DFT results

Compound & Symmetry & Method & Remark & Ba$_{3}$Sc$_{2}$ZrO$_{9}$–Ba$_{3}$Sc$_{2}$ZrS$_{9}$ mixing energy (P$\bar{3}$m1 endmembers as reference) [meV per atom] \\
\hline
triclinic Ba$_{3}$Sc$_{2}$ZrS$_{5}$O$_{4}$ & P1, triclinic & HSE06 & doubtful: the cell and its end members may not have kept one structure & -193.0 \\